DFT results

crystal	space group	system	functional	result
orthorhombic Fe3CoPt3Ni5	Pmm2, No. 25	+2% biaxial strain in the (001) plane	GGA-PBE	net spin moment 1.25 Bohr magnetons per atom
orthorhombic ordered In0.25Ga0.75As0.5Sb0.5	Cmm2, No. 35	+2% biaxial strain in the (001) plane	GGA-PBE	lattice parameter a 8.767 Å; lattice parameter b 8.809 Å; length of lattice vector c 5.991 Å; ρ 5.148 g/cm³; average distance from each atom to its closest neighbor 2.615 Å; shortest In nearest-neighbour distance 2.695 Å